Computed values

- bromine–silver neutral-atom pair in isolation, lowest electronic state found, spin-unrestricted: scalar-relativistic r2SCAN N↑ − N↓ at 1.5 Å separation 0.00, N↑ − N↓ at 1.6 Å separation 0.00, N↑ − N↓ at 1.8 Å separation 0.00, N↑ − N↓ at 2 Å separation 0.00, N↑ − N↓ at 2.2 Å separation 0.00
- monoclinic Ga2O3, O interstitial, charge -1, spin 1/2, about Ci symmetry, nucleus: O with 2 Ga at 2.00 Å and 2 O at 2.13 Å, part of the defect and with the most spin: DD-PBE0 on HSE06 geometries (remark: this charge is never the stable one) ¹⁷O isotropic hyperfine coupling constant -44.1 MHz, anisotropic part b of the ¹⁷O hyperfine interaction (A∥ = a_iso + 2b) -118 MHz, oxygen-17 quadrupole coupling constant (QCC) -10.2 MHz, Voronoi spin population of the atom 0.705 electrons
- the aqueous cleavage of the B-O bond of B(OH)2-OSi(OH)3 (a cluster model of borosilicate glass) by HF, 3 further explicit waters, etchant at 1 mol/L, associative path: PBE0-D3(BJ)/SMD//B3LYP-D4 (remark: this method missed its lab check) activation free energy at 25 °C (largest rise from the reactants or any earlier minimum) 47.3 kJ/mol, log10 of the per-bond transition state theory rate in s⁻¹ at 25 °C in 1 M etchant 4.5
- B1-phase Al0.67Sc0.33N with B occupying 16.7% of cation sites, stress-free, one quasi-random Al24Sc16B8N48 cell: PBEsol (remark: not checked against measurements) lattice parameter a 4.239 Å
- the reaction Al(N(CH3)2)(Me-amd)* → Al(N(CH3)2)* + Me-amd* on Al-terminated RuAl(100), Me-amd: N,N'-dimethylacetamidinate: r2SCAN+rVV10//rev-vdW-DF2 (remark: the same calculation in rev-vdW-DF2 missed its lab check) activation energy (E_a) relative to the adsorbed reactant state 0.64 eV
- CoSi2 [Fm-3m, #225], vanadium-for-Co substitution: r²SCAN ΔV_rel, 192-site supercell 8.5 Å³, distance from the point-defect atom to the closest silicon atom 2.35 Å, off-centre displacement of the V defect atom from its site 0.52 Å, QTAIM charge of the V defect atom 0.69 e
- an isolated pair of neutral V and Mn atoms, lowest electronic state found, relative to the separate atoms: scalar-relativistic PBE0 (remark: not checked against measurements) pair interaction energy at an interatomic distance of 0.2 Å 10692.6 eV, pair interaction energy at an interatomic distance of 0.25 Å 6553.7 eV, pair interaction energy at an interatomic distance of 0.3 Å 4190.7 eV, pair interaction energy at an interatomic distance of 0.35 Å 2809.0 eV, pair interaction energy at an interatomic distance of 0.4 Å 1972.0 eV, pair interaction energy at an interatomic distance of 0.45 Å 1437.8 eV
- electron-induced dipolar dissociation of gaseous SO2Cl2 into Cl⁻ and SO2Cl⁺: ωB97M-V//ωB97X-D3(BJ) (remark: not checked against measurements) E_th (thermochemical, 0 K) 8.88 eV
- otherwise clean GaAs(110), reaction C2H5* → H* + C2H4(g) (β-hydride elimination; the group's β H atom goes to a surface As atom that is bonded to its site) at two bonded surface atoms (Ga-C2H5 and bare As), 1.35 nm² cell: RPBE//r2SCAN+rVV10 (remark: not checked against measurements) ΔE to the non-interacting products (reaction energy) 0.99 eV, energy change of reaction up to the adsorbed products 1.11 eV, desorption energy of the volatile product -0.12 eV
- In-Ga-Zn oxide (amorphous, 3:1:2 metal atomic ratio), In atom (neighbours O at 2.05, 2.14 and 2.15 Å; H at 1.80 and 2.18 Å; nearest metal Zn at 3.25 Å; 1.8 Å from the defect) at an O vacancy holding two H (charge 0; as two H on metals; the missing O was bonded to 2 In and 1 Ga; nearest metals In at 1.8 Å, Ga at 2.1 Å, In at 2.4 Å, Ga at 3.1 Å and Zn at 3.4 Å): HSE06 on r2SCAN geometries (remark: such values missed their lab check, which had only other elements; a learned potential made the glass; includes a lasting rearrangement of the glass) C_Q(¹¹⁵In) -244 MHz, EFG asymmetry parameter η 0.45
- gaseous AlMe(NEtMe), name: (ethylmethylamido)(methyl)aluminium: binary-encounter-Bethe (BEB) theory on Hartree-Fock orbitals with an ωB97M-V threshold (remark: not checked against measurements) total electron impact ionisation cross-section at 50 eV 16.0 Å², total electron impact ionisation cross-section at 70 eV 16.7 Å², total electron impact ionisation cross-section at 100 eV 16.0 Å², total electron impact ionisation cross-section at 200 eV 12.5 Å², total electron impact ionisation cross-section at 500 eV 7.19 Å², total electron impact ionisation cross-section at 1000 eV 4.33 Å²
- amorphous In-Ga-Zn oxide (In:Ga:Zn = 2:1:1), O atom (bonded to 3 In; 3.12 Å from the defect) at an O vacancy holding one H (charge +1; as H on metal; the missing O was bonded to 4 In; nearest metals In at 2.0 Å, In at 2.3 Å, In at 2.5 Å, In at 2.7 Å and In at 3.6 Å): LAK on r2SCAN geometries (remark: such values missed their lab check; a learned potential made the glass) nuclear quadrupole coupling constant C_Q of ¹⁷O 4.38 MHz
- aqueous [In(C6H4NO2)(H2O)4]²⁺, octahedral, singlet, ligand bound by 1 carboxyl O and 1 ring N; ligand, in any protonation state: picolinate: ωB97M-V/SMD//B3LYP-D4 with no outer waters HOMO energy -10.305 eV, LUMO energy (may be a diffuse state) -0.141 eV, solvation energy ΔE_solv in implicit solvent -1009.1 kJ/mol, dipole moment relative to the centre of mass 24.43 D
- wurtzite-type Al0.67Sc0.33N with gadolinium substituted on 4.17% of the cation sites, stress-free, one quasi-random Al30Sc16Gd2N48 cell, single domain: HSE06 (remark: not checked against measurements) elastic stiffness coefficient c11 (Voigt notation) 298 GPa, elastic stiffness coefficient c12 (Voigt notation) 148 GPa, elastic stiffness coefficient c13 (Voigt notation) 132 GPa, elastic stiffness coefficient c33 (Voigt notation) 197 GPa, elastic stiffness coefficient c44 (Voigt notation) 101 GPa
- 4H-SiC, vacancy–O complex (V_C–O_C), 4H polytype, charge +1, spin 1/2, on the hexagonal site of C and the quasi-cubic site of C, about Cs symmetry, nucleus: Si with 4 C at 1.88 to 1.93 Å, 3.12 Å from the atom with the most spin, mean of 2 alike: PBEsol on HSE06 geometries (remark: rough, as it's sensitive to the k-mesh; the isotropic part lacks core polarization) isotropic ²⁹Si hyperfine parameter A_iso -7.22 MHz, anisotropic HF interaction constant b for ²⁹Si (defined by A∥ = a + 2b) -1.05 MHz
- NiSi [Pnma], free-standing 1.07 nm diameter [001] nanowire, 42 atoms per repeat, as Ni21Si21, 300 K, current along the wire: PBEsol on rescaled r2SCAN geometries (remark: not checked against measurements; partly reconstructed from the ideal cut) Sharvin conductance 3.96 G₀, area-specific ballistic conductance G_bal/A 0.344 ×10¹⁵ S/m², Sharvin conductance per unit area relative to the bulk value 0.672, conductivity relative to bulk at the same constant relaxation time 0.211
- gas-phase reaction BCl(OH)2 → BCl(OH) + OH: a collision-limit estimate on CCSD(T)//PBE0-D3(BJ) (remark: not checked against measurements) log10 of an upper bound on the high-pressure rate constant in s⁻¹ at 200 °C -48.7, log10 of an upper bound on the high-pressure rate constant in s⁻¹ at 300 °C -36.9, log10 of an upper bound on the high-pressure rate constant in s⁻¹ at 400 °C -28.6
- gaseous Hf(OMe)2, name: dimethoxohafnium: ωB97M-V//ωB97X-D3(BJ) (remark: not checked against measurements) vertical ionization energy 6.79 eV, IP_ad 6.32 eV, adiabatic EA 0.10 eV, vertical detachment energy of the anion 0.27 eV
- loss of F⁺ from gas-phase GaF2Cl⁺ leaving neutral GaFCl: ωB97M-V//ωB97X-D3(BJ) (remark: not checked against measurements) ΔE_diss(0 K) 10.34 eV
- Re2Al [I4/mmm]: r²SCAN (remark: not checked against measurements) Schottky formation energy per f.u. (isolated vacancies) 8.15 eV, exchange antisite (A_B + B_A) formation energy, defects far apart 2.77 eV, E_f(V_Re + Re_i) at infinite separation 10.84 eV, E_f(V_Al + Al_i) at infinite separation 10.40 eV
- β-Si3N4(0001) with 6.0 OH and 6.0 NH per nm², in which Cl has replaced 4.0 OH per nm², 1.50 nm² cell: r2SCAN+rVV10 (remark: the starting surface has a lower form) valence-band maximum (VBM) of the upper half-slab on the absolute vacuum scale -6.48 eV, CBM of the slab's upper half vs. vacuum -1.16 eV
- adsorbate-free Al(111), O atom (in ClMoO2; bonded to Mo, and to Al of the surface; one of 2 alike) of the adsorbed product of the step MoO2Cl2 → MoO2Cl* + Cl*, coverage 0.91 per nm²: RPBE ΔSCF on r2SCAN+rVV10 geometries (remark: not checked against measurements; not fully relaxed in its magnetic state; the product may have lower forms) O 1s XPS chemical shift referenced to O bonded to Mo in the free MoO2Cl2 molecule after addition of the adsorbate-free surface's work function -4.50 eV
- shorted metal-insulator-metal capacitor with IrAl(110) electrodes and a wurtzite AlN(0001) dielectric, 8 cation planes thick, CsCl-type IrAl strained to fit the film, abrupt single-domain model: PBEsol on r2SCAN+rVV10 geometries (remark: not checked against measurements; the electrode is strained by up to 5.8%; sensitive to the k-mesh) electric field across the film thickness (negative when opposing the polarisation) 0.1 MV/cm
- the gas-phase dissociation MoF2Cl2⁺ → MoFCl2 + F⁺: ωB97M-V//ωB97X-D3(BJ) (remark: not checked against measurements) ΔE_diss(0 K) 12.79 eV
- the gas-phase reaction Ru(EtCp)Me(CO)2 + H2 → Ru(EtCp)H(CO)2 + CH4: r2SCAN-D4//PBE0-D3(BJ) (remark: not checked against measurements) ΔrH(298 K) -83.2 kJ/mol
- the gas-phase reaction SrBr2 → SrBr + Br: PBE0-D3(BJ) d(Sr-Br) to the leaving ligand in the reactant 2.753 Å, total bond order to the leaving ligand (Wiberg-Mayer analysis) 0.36, relaxed force constant (1/compliance constant) of the scissile bond 109 N/m, sum of Bader atomic charges over the leaving ligand in the reactant -0.81 e, unrelaxed electronic dissociation energy 424 kJ/mol
- Co_2 adsorbed on a 2D h-BN monolayer, lowest form found, unreacted with the surface: r2SCAN+rVV10 (remark: this method missed its lab check) −E_form per atom of the adsorbed cluster, relative to isolated adatoms (positive = stable) 0.85 eV, detachment energy of one atom to an isolated adatom 1.70 eV, E_b/n relative to isolated gas-phase atoms (positive = bound) 1.60 eV
- transition state of the gas-phase reaction Hf(MeCp)2(CH3)2 + SiH3NHSiH3 → Hf(N(SiH3)2)(MeCp)2(CH3) + CH4, singlet path; second reactant: a molecular model of an imide bridge; surface modeled: silicon nitride: ωB97X-D3(BJ) r_Hf–C (breaking bond) 2.58 Å, order of the breaking hafnium-carbon bond from Mayer analysis 0.67, r_H–N (breaking bond) 1.21 Å, order of the breaking hydrogen-nitrogen bond from Mayer analysis 0.37, incipient Hf–N bond distance 2.42 Å, Mayer bond order (MBO) of the Hf–N bond being formed 0.36
- bare TiN(100) vs. a-SiO2, σ(OH) = 4.1 nm⁻², initial uptake of MoOF4 after the inhibitor butanethiol (100 Pa; a full layer wherever it stays), precursor at 10 Pa: transition-state theory on optB88-vdW//r2SCAN+rVV10 (no better than guessing on published processes) (remark: r2SCAN+rVV10 missed its lab check on sticking probabilities; first steps on ideal surfaces, not a film's selectivity; one patch of a glass that a learned potential made; the slab has a lower form; this approach missed its lab check on selectivity; uptake on TiN(100) is rough) base-10 logarithm of the TiN(100)-to-SiO2 uptake rate ratio at 250 °C -11.2, base-10 logarithm of the TiN(100)-to-SiO2 uptake rate ratio at 400 °C -8.9
- tetragonal BaTiO3(001) film (space group P4mm) between two short-circuited SrO-terminated SrIrO3(001) electrodes, 17 cation planes thick, ending in TiO2, cubic perovskite SrIrO3 strained to fit the film, abrupt single-domain model, at the interface that the polarization points toward: r2SCAN+rVV10 (remark: not checked against measurements) N_contacts/A for Ti(film)–Sr(electrode) 25.4 per nm², minimum d(Ti–Sr) across the interface (film Ti, electrode Sr) 3.39 Å, average Ti(film)–Sr(electrode) bond length 3.39 Å, N_contacts/A for Ba(film)–Sr(electrode) 6.4 per nm², minimum d(Ba–Sr) across the interface (film Ba, electrode Sr) 3.96 Å, average Ba(film)–Sr(electrode) bond length 3.96 Å
- e + GaH2Br → H + GaHBr+ + 2e (dissociative ionization, gas phase): CCSD(T)//ωB97X-D3(BJ) (remark: not checked against measurements) E_th (thermochemical, 0 K) 10.71 eV
- anatase TiO2 with 1 Mg for Ti and 2 F for O in 8 formula units, lowest arrangement found, stress-free, space group Cm: r2SCAN+rVV10 (remark: not checked against measurements) average bond length at the Ti sites 1.934 Å, effective coordination number of Ti 5.7, average bond length at the Mg sites 2.005 Å, effective coordination number of Mg 5.8